{"compound": "LiAlC2O6", "space_group": "P-31c", "method": "r²SCAN", "mean atomic volume [Å³ per atom]": 8.9}
{"compound": "Tl2C15F2", "space_group": "P321", "method": "r2SCAN+rVV10", "mean atomic volume [Å³ per atom]": 12.3}
{"compound": "Hg3YLu2", "space_group": "P-3m1", "method": "r²SCAN", "mean atomic volume [Å³ per atom]": 24.3}
{"compound": "Cs2SiSb2", "space_group": "Ibam", "method": "r2SCAN+rVV10", "mean atomic volume [Å³ per atom]": 42.1}
{"compound": "Ca2CuSi3", "space_group": "Pmma", "method": "GGA-PBE", "mean atomic volume [Å³ per atom]": 20.4}
{"compound": "FeHg2F5", "space_group": "I-4", "method": "r²SCAN", "mean atomic volume [Å³ per atom]": 22.5}
{"compound": "BaK4F6", "space_group": "C2/m", "method": "HSE", "mean atomic volume [Å³ per atom]": 22.1}
{"compound": "K2P4O11", "space_group": "C2", "method": "r²SCAN", "mean atomic volume [Å³ per atom]": 16.0}
{"compound": "Ru4SrNaGe4", "space_group": "F222", "method": "r²SCAN", "mean atomic volume [Å³ per atom]": 20.1}
{"compound": "Ta2Os3Si", "space_group": "P63/mmc", "method": "r²SCAN", "mean atomic volume [Å³ per atom]": 15.2}
{"compound": "anhydrous sodium alum (NaAl(SO4)2)", "space_group": "C2/m", "method": "HSE", "mean atomic volume [Å³ per atom]": 12.0}
{"compound": "CoThP", "space_group": "P63/mmc", "method": "r²SCAN", "mean atomic volume [Å³ per atom]": 18.0}